Simulation summary

1. amorphous HfO2 with 6.7 OH/nm², reaction O-H* + HfCl4 → O-HfCl3* + HCl at a full inhibitor layer of butanoic acid (bound by nPrCOOH + OH* → C4H7O2* + H2O; 5.0 per nm²), at a gas pressure of 10 Pa, in a 1.19 nm² simulation cell: transition-state theory on HSE06-D3(BJ)//r2SCAN+rVV10 (remark: not checked against measurements; a lower path may exist; from a constrained structure, not a true saddle; one patch of a glass that a learned potential made; with estimated vibrations) log10(k/s⁻¹) from the adsorbed state at 250 °C -19.3
2. amorphous SiO2 with 4.1 OH/nm², reaction O-H* + MoCl5 → O-MoCl4* + HCl at a full inhibitor layer of benzoic acid (bound by PhCOOH + OH* → C7H5O2* + H2O; 3.4 per nm²), at a gas pressure of 10 Pa, in a 1.45 nm² simulation cell: transition-state theory on optB88-vdW//r2SCAN+rVV10 (remark: not checked against measurements; a higher saddle may lie on the way; one patch of a glass that a learned potential made; the slab has a lower form; with estimated vibrations) log10(k/s⁻¹) from the adsorbed state at 400 °C -9.4
3. clean Cu(111), reaction RuO4 → RuO3* + O* at a full inhibitor layer of butyltrihydroxysilane (bound by Si(nBu)(OH)3 → SiC4H11O3* + ½ H2; 5.4 per nm²), less one molecule per cell,, at a gas pressure of 10 Pa, in a 1.48 nm² simulation cell: transition-state theory on rev-vdW-DF2//r2SCAN+rVV10 (remark: not checked against measurements; from a constrained structure, not a true saddle; the inhibitors move aside, over an unknown barrier; the rate leaves out the wait in a deeper state, so may be far too fast; the reference layer relaxed to a lower form; the top may be a constrained point on the way into the layer; with estimated vibrations) log10(k/s⁻¹) from the adsorbed state at 250 °C 3.7
4. clean W(110), reaction [C4H9S]* + SiH3(NiPr2) → NiPr2* + [C4H9S]SiH3 (SiH3(NiPr2) = (diisopropylamino)silane) at a full inhibitor layer of butanethiol (bound by BuSH → C4H9S* + ½ H2; 6.1 per nm²), less one molecule per cell,, at a gas pressure of 10 Pa, in a 1.48 nm² simulation cell: transition-state theory on optB88-vdW//r2SCAN+rVV10 (remark: not checked against measurements; from a constrained structure, not a true saddle; the reference layer relaxed to a lower form; with estimated vibrations) log10(k/s⁻¹) from the adsorbed state at 250 °C -19.6
5. bare TiN(100) slab, reaction RuCpEt(CO)2 → Ru(C5H5)(CO)2* + Et* (RuCpEt(CO)2 = dicarbonyl(cyclopentadienyl)(ethyl)ruthenium) at a full inhibitor layer of acetylacetone (enol) (bound by Hacac → C5H7O2* + ½ H2; 3.4 per nm²), at a gas pressure of 10 Pa, in a 1.78 nm² simulation cell: transition-state theory on rev-vdW-DF2//r2SCAN+rVV10 (remark: not checked against measurements; from a constrained structure, not a true saddle; its electronic state is in doubt; with estimated vibrations) log10(k/s⁻¹) from the adsorbed state at 250 °C -35.4
6. (0001) face of 4H-SiC with a single hydrogen atom on every outermost silicon, reaction Si-H* + Hf(MeCp)2Me(OMe) → Si-Me* + HfH(MeCp)2(OMe) (Hf(MeCp)2Me(OMe) = methoxo(methyl)bis(methylcyclopentadienyl)hafnium), at a gas pressure of 10 Pa, in a 0.98 nm² simulation cell: transition-state theory on optB88-vdW//r2SCAN+rVV10 (remark: r2SCAN+rVV10 missed its lab check on sticking probabilities; a lower path may exist; on the hexagonally stacked one of this polytype's two terraces; with estimated vibrations) log10(k/s⁻¹) from the adsorbed state at 250 °C -14.9
7. clean Ru(0001), reaction [C6H5N]H* + Ru(acac)3 → [C6H5N]Ru(acac)2* + Hacac (Ru(acac)3 = tris(acetylacetonato)ruthenium) at a full inhibitor layer of aniline (bound by aniline → C6H6N* + ½ H2; 1.9 per nm²), at a gas pressure of 10 Pa, in a 1.57 nm² simulation cell: transition-state theory on rev-vdW-DF2//r2SCAN+rVV10 (remark: not checked against measurements; the top may be a constrained point on the way into the layer; with estimated vibrations) log10(k/s⁻¹) from the adsorbed state at 250 °C 3.9
8. amorphous MoO3 with 4.1 OH per nm² (a model of molybdenum's native oxide), carrying the product of Ru(dmbd)(CO)3 → Ru(dmbd)(CO)2* + CO, reaction Ru(dmbd)(CO)2* + H2 → RuH(CO)2(dmbd·H)*, at a gas pressure of 10 Pa, in a 1.46 nm² simulation cell: transition-state theory on optB88-vdW//r2SCAN+rVV10 (remark: not checked against measurements; from a constrained structure, not a true saddle; its electronic state is in doubt; one patch of a glass that a learned potential made; the precursor's own reaction is doubtful; with estimated vibrations) log10(k/s⁻¹) from the adsorbed state at 250 °C 6.5
9. a-Si3N4 slab terminated by NH2 (4.3 nm⁻²) and NH (4.3 nm⁻²), reaction [C9H21NO3Si]H* + HfCl4 → [C9H21NO3Si]HfCl3* + HCl at a full inhibitor layer of (3-aminopropyl)triethoxysilane (bound by APTES → SiC9H22NO3* + H*; 1.7 per nm²), at a gas pressure of 10 Pa, in a 1.16 nm² simulation cell: transition-state theory on rev-vdW-DF2//r2SCAN+rVV10 (remark: not checked against measurements; from a constrained structure, not a true saddle; its edge-sharing tetrahedra may be unusually reactive; one patch of a glass that a learned potential made; the products lie above the transition state; the reference layer relaxed to a lower form; the slab has a lower form; with estimated vibrations) log10(k/s⁻¹) from the adsorbed state at 250 °C -2.4
10. clean Mo(110), reaction Si(OH)(OtBu)3 → Si(OH)(OtBu)2* + OtBu* (Si(OH)(OtBu)3 = tris(tert-butoxy)(hydroxy)silane) at a full inhibitor layer of butanethiol (bound by BuSH → C4H9S* + ½ H2; 5.9 per nm²), at a gas pressure of 10 Pa, in a 1.54 nm² simulation cell: transition-state theory on rev-vdW-DF2//r2SCAN+rVV10 (remark: not checked against measurements; a structure isn't fully relaxed; a surface atom is drawn up, over an unknown barrier; from a constrained structure, not a true saddle; with estimated vibrations) log10(k/s⁻¹) from the adsorbed state at 250 °C -87.0
11. amorphous WO3 with an OH density of 4.1 nm⁻², as a model of native W oxide, reaction O-H* + HfCl4 → O-HfCl3* + HCl at a full inhibitor layer of butylphosphonic acid (bound by BuPO3H2 + OH* → PC4H10O3* + H2O; 1.4 per nm²), at a gas pressure of 10 Pa, in a 1.46 nm² simulation cell: transition-state theory on HSE06-D3(BJ)//r2SCAN+rVV10 (remark: not checked against measurements; one patch of a glass that a learned potential made; with estimated vibrations) log10(k/s⁻¹) from the adsorbed state at 250 °C 5.8
12. Si(110), with one H on each top Si atom, reaction Si3H8 → SiH2(SiH3)* + SiH3* (opening one of the surface's Si-Si bonds), 1.25 nm² cell, gas at 10 Pa: transition-state theory on optB88-vdW//r2SCAN+rVV10 (remark: r2SCAN+rVV10 missed its lab check on sticking probabilities; with estimated vibrations) log10(k/s⁻¹) from the adsorbed state at 250 °C -16.9
13. amorphous Ta2O5 with 4.7 OH/nm², reaction SiMe3(NMe2) → SiMe3* + NMe2* (SiMe3(NMe2) = (dimethylamino)trimethylsilane), at a gas pressure of 10 Pa, in a 1.27 nm² simulation cell: transition-state theory on ωB97M-V//r2SCAN+rVV10 (remark: r2SCAN+rVV10 missed its lab check on sticking probabilities; one patch of a glass that a learned potential made; the slab has a lower form; with estimated vibrations) log10(k/s⁻¹) from the adsorbed state at 250 °C 3.3
14. amorphous Al2O3 with 7.2 OH/nm², reaction SiPh(OMe)3 → SiPh(OMe)2* + OMe* (with one of the surface's OH pulled off it and onto the Si, so that the unit has no bond to the surface; SiPh(OMe)3 = trimethoxy(phenyl)silane), at a gas pressure of 10 Pa, in a 2.22 nm² simulation cell: transition-state theory on rev-vdW-DF2//r2SCAN+rVV10 (remark: this method missed its lab check on sticking probabilities; a higher saddle may lie on the way; one patch of a glass that a learned potential made; the slab has a lower form; with estimated vibrations) log10(k/s⁻¹) from the adsorbed state at 250 °C 2.2
15. Co native oxide surface model: wurtzite CoO(0001), 5.7 OH/nm², all bridging, reaction RuCpEt(CO)2 → Ru(C5H5)(CO)2* + Et* (RuCpEt(CO)2 = dicarbonyl(cyclopentadienyl)(ethyl)ruthenium), at a gas pressure of 10 Pa, in a 1.40 nm² simulation cell: transition-state theory on rev-vdW-DF2//r2SCAN+rVV10 (remark: this method missed its lab check on sticking probabilities; a lower path may exist; the saddle may be that of another motion; this method nearly closes the oxide's gap; with estimated vibrations) log10(k/s⁻¹) from the adsorbed state at 250 °C -2.1